Simulation summary

Compound & Symmetry & System & Method & Remark & Result \\
\hline
θ-CuAl₂ & - & - & r2SCAN-L & - & average DOS within approximately ±0.2 eV of the Fermi level 0.336 states/eV per atom \\
Mn4CdGaC2 & P-6m2 & - & BEEF-vdW & - & average DOS within approximately ±0.2 eV of the Fermi level 0.557 states/eV per atom; spin polarisation near the Fermi level -18.47 %; largest local magnetic moment (spin contribution) 2.331 μB \\
Pt₃Zr₂Ca & P4/mmm & - & r2SCAN & - & average DOS within approximately ±0.2 eV of the Fermi level 0.647 states/eV per atom \\
SnGaInPt₃La₃ & Pm & -4.5% biaxial (100) strain at constant perpendicular cell length & r2SCAN & - & average DOS within approximately ±0.2 eV of the Fermi level 0.526 states/eV per atom; strain energy 77.26 meV/atom; mean in-plane stress σ∥ (positive = tensile) -13.33 GPa \\
Co₂Ru₃Mo & P6̄m2 & - & PBEsol & - & average DOS within approximately ±0.2 eV of the Fermi level 1.089 states/eV per atom; spin polarisation near the Fermi level -0.63 %; largest local magnetic moment (spin contribution) 1.040 μB; MAE (positive for easy axis) 0.009 meV/atom; MAE per unit volume (positive for easy-axis anisotropy) 0.110 MJ/m³; orbital magnetic moment μL of the most magnetic species 0.057 μB \\
LiPt₂La₃Mg₃ & P6̄2m & - & vdW-DF2 & - & average DOS within approximately ±0.2 eV of the Fermi level 0.735 states/eV per atom \\
In₅CuYb & P4/mmm & - & r2SCAN & doubtful & average DOS within approximately ±0.2 eV of the Fermi level 0.354 states/eV per atom \\
PtTaS₂Se₂ & P2/m & - & rev-vdW-DF2 & - & average DOS within approximately ±0.2 eV of the Fermi level 0.547 states/eV per atom \\
WCaAs₃ & C2/m & constrained to the BaWAs₃ lattice & r2SCAN & - & average DOS within approximately ±0.2 eV of the Fermi level 0.406 states/eV per atom \\
AuCu8 & I4/mmm & - & WC & - & average DOS within approximately ±0.2 eV of the Fermi level 0.271 states/eV per atom \\
ordered Zr₀.₅Ti₀.₅PdCuAl & P4̄m2 & +2.25% uniaxial strain parallel to [001] & HSE06 & - & average DOS within approximately ±0.2 eV of the Fermi level 0.290 states/eV per atom \\
CoNb₇ & Im3̄m & - & PBEsol & - & average DOS within approximately ±0.2 eV of the Fermi level 0.947 states/eV per atom; spin polarisation near the Fermi level 1.22 %; largest local magnetic moment (spin contribution) 0.412 μB \\